Computed values

OH overlayer on CoAl(110) with both Al and Co exposed (0.91 nm² cell) was studied in optB88-vdW//rev-vdW-DF2 (remark: not checked against measurements; the surface itself rearranges; lies above a mixture of thinner and denser layers in rev-vdW-DF2), where its mean formation energy per adsorbate (11.0 per nm², against H2O(g) and H2(g)) equals -0.95 eV.
vapor-phase TiF4(AsH3) splitting into neutral TiF4 and AsH3 fragments was studied in PBE0-D3(BJ)//ωB97X-D3(BJ) (remark: not checked against measurements), where its bond dissociation energy at 0 K equals 0.14 eV.
the gas-phase DEA reaction SiCl3I + e⁻ → SiCl3⁻ + I was studied in ωB97M-V//ωB97X-D3(BJ) (remark: not checked against measurements), where its thermochemical threshold energy at 0 K equals 0.05 eV.
Within harmonic transition-state theory on rev-vdW-DF2, the reaction CH3N* → CH3* + N* on Al-terminated γ-TiAl(110) (remark: this method missed its lab check on barriers) is found to have a log10 of the forward rate constant in s⁻¹ (200 °C) of 2.0, a log10 of the forward rate constant in s⁻¹ (300 °C) of 3.9 and a log10 of the forward rate constant in s⁻¹ (400 °C) of 5.3.
Within transition-state theory on r²SCAN+rVV10, the reaction HfCl4 → HfCl3* + Cl* at a full inhibitor layer of aniline (bound by aniline → C6H6N* + ½ H2; 4.5 per nm²), less one molecule per cell, on TiN(100) (clean surface) (1.78 nm² cell, gas at 10 Pa) (remark: not checked against measurements; from a constrained structure, not a true saddle; the top may be a constrained point on the way into the layer; with estimated vibrations) is found to have a log10 of the net rate per site in s⁻¹, ignoring competing reactions (150 °C) of 1.7, a log10 of the net rate per site in s⁻¹, ignoring competing reactions (250 °C) of 1.4 and a log10 of the net rate per site in s⁻¹, ignoring competing reactions (350 °C) of 1.3.
The (201) facet of AlCu (C2/m, monoclinic) (outer planes as cut: AlCu/Al/Al/Al2Cu at depths of 0.0/0.1/0.8/1.6 Å, axes: 12.1 × 4.1 × 6.9 Å) was studied in r²SCAN+rVV10//rev-vdW-DF2 (remark: not checked against measurements), where its surface energy (at mid-range chemical potentials) equals 2.0 J/m2.
HF adsorbate on a fluorinated α-Al2O3(0001) slab, 15.3 bridging F atoms/nm² (coverage 0.73 per nm², intact) was studied in RPA+rSE@PBEsol//r²SCAN+rVV10 (remark: not checked against measurements), where its adsorption energy (negative if bound) equals -0.13 eV.
Within r²SCAN+rVV10, HfO2 doped with 12.5% W (cation-site basis) in the polar orthorhombic Pca2_1 phase, with 6.25% cation vacancies (cation-site basis) as charge compensation (stress-free, one quasi-random Hf26W4O64 cell, single domain, axis 1 the long one and 3 along the polarization as counted from fluorite) (remark: not checked against measurements) is found to have a piezoelectric constant d33,f of a clamped film (along c) of -5.52 pm/V.
A W atom (in C5O5W; bonded to 5 C and O, and to 3 Rh of the surface) of the adsorbed product of the step W(CO)5* → W(CO)4* + CO* (earlier: W(CO)6 dissociates at its bond to CO) on pristine Rh(111) (coverage 1.01 per nm²) was studied in r²SCAN+rVV10 (remark: the product may have lower forms), where its shortest bond length W-C equals 2.00 Å, its longest bond length W-C equals 2.71 Å, its bond length W-O equals 2.32 Å, its shortest bond length W-Rh (to the surface) equals 2.61 Å, its longest bond length W-Rh (to the surface) equals 2.77 Å and its height above the adsorbate-free surface's top heavy atom equals 2.2 Å.
CrB-type AlHf (Cmcm, orthorhombic) was studied in r2SCAN meta-GGA (remark: not checked against measurements), where its ballistic conductance per area (across the (111) plane) equals 0.730 ×10¹⁵ S/m² and its ballistic conductance per area (mean over all planes) equals 0.595 ×10¹⁵ S/m².
Within r²SCAN molecular dynamics, one impact of a neutral 25 eV Ar atom on pristine monoclinic HfO2(-111) (incident along the normal, aimed at a point 0.1 Å from the highest atom, which is O, on a line that passes 0.10 Å from O at the top and 1.82 Å from Hf 0.9 Å below the top, slab at 0 K, depths below the host's highest atom, negative above it) (remark: one trajectory, not a mean) is found to have a gain in potential energy (at 77.5 fs) of 15.16 eV, a gain in potential energy (at 117.6 fs) of 14.82 eV, a gain in potential energy (at 158.2 fs) of 13.46 eV, a gain in potential energy (at 197.2 fs) of 13.63 eV, a gain in potential energy (at 236.2 fs) of 9.75 eV and a gain in potential energy (at 278.2 fs) of 11.57 eV.
Within rev-vdW-DF2, the Si2Cl6 adsorbate on the Ni/Si-terminated NiSi(111) slab with a pre-existing Si adlayer of 2.6 atoms nm⁻² (1.16 nm² cell) (remark: this method missed its lab check on clean surfaces) is found to have an adsorption energy (negative if bound) of -0.54 eV and a change in adsorption energy from the clean surface (positive if weaker) of 0.01 eV.